DFT results

reaction Al(MeCp)(CH3)2* → Al(CH3)2* + (MeCp)* on Al-terminated D023-ZrAl3(110)
functional: r2SCAN+rVV10//rev-vdW-DF2
remark: the same calculation in rev-vdW-DF2 missed its lab check; no saddle, as the path falls straight to the products
peak energy of the proposed reaction pathway with respect to the adsorbed reactant: 0.15 eV
apparent barrier along the proposed path, referenced to the gas-phase reactant: -1.53 eV

reaction Mo((CH3)3CN)2(N(CH3)2)2* → Mo((CH3)3CN)2(N(CH3)2)* + N(CH3)2* on Si-terminated Mo5Si3(110)
functional: rev-vdW-DF2
remark: this method missed its lab check; the barrier may be far too high, as the top wasn't joined to the reactant; no saddle, as the path falls straight to the products
peak energy of the proposed reaction pathway with respect to the adsorbed reactant: 0.38 eV
apparent barrier along the proposed path, referenced to the gas-phase reactant: -1.90 eV

the reaction SiFI3* → SiFI2* + I* on Si/Ti-terminated C54-TiSi2(131) (axes a < b < c)
functional: RPBE//rev-vdW-DF2
remark: an adsorbate has partly split; close to its periodic image, so may depend on the cell's size; it probably has a faster way to split; no saddle, as the path falls straight to the products
peak energy of the proposed reaction pathway with respect to the adsorbed reactant: 0.09 eV